At the r²SCAN+rVV10 level, a wurtzite GaN(0001) film sandwiched between N-terminated NbN(111) electrodes under short-circuit conditions (8 cation planes thick, rock-salt NbN strained to fit the film, abrupt single-domain model, at the interface that the polarization points toward) (remark: not checked against measurements) shows a number of contacts per unit area between film Ga and electrode N atoms of 11.4 per nm², a minimum Ga(film)–N(electrode) interatomic distance d_min of 1.94 Å and an average Ga(film)–N(electrode) bond length of 1.94 Å.